Computed values

NbWTi2O8 (space group Cm) (biaxial ε∥ = +1%, (001) plane) was studied in LDA+U, where its DOS near EF (about ±0.4 eV) equals 0.202 states/eV per atom.
cubic BaFeO3 (non-spin-polarized) was studied in revPBE (remark: doubtful), where its DOS near EF (about ±0.4 eV) equals 1.200 states/eV per atom.
Within DFT (PBE), Zr2TiMoSi8 (space group P2) is found to have a DOS near EF (about ±0.4 eV) of 0.291 states/eV per atom.
La7Ni3 (space group P63mc) (biaxial ε∥ = +1%, (10-10) plane) was studied in optB86b-vdW, where its DOS near EF (about ±0.4 eV) equals 1.192 states/eV per atom.